First-principles data

Crystal & System & Method & Remark & Fermi-contact term A$_{iso}$ for Zr-91, atom of highest spin density, q = +1 [MHz] \\
\hline
O vacancy in the interfacial region of orthorhombic Hf$_{0.5}$Zr$_{0.5}$O$_{2}$(100) on amorphous Al$_{2}$O$_{3}$ & site 4.6 Å inside orthorhombic Hf$_{0.5}$Zr$_{0.5}$O$_{2}$, counted from interface 2, coordinated to 1 Hf and 2 Zr & HSE & one site in one model; this method missed its lab check & -137.8 \\